compound  symmetry  system  functional  total spin moment per cell [μB]  maximum atom-resolved spin moment [μB]
ordered PbCl0.5I1.5  P3m1, no. 156  neutral H interstitial, 36 atoms per supercell  PBE+D3(BJ)  1  0.147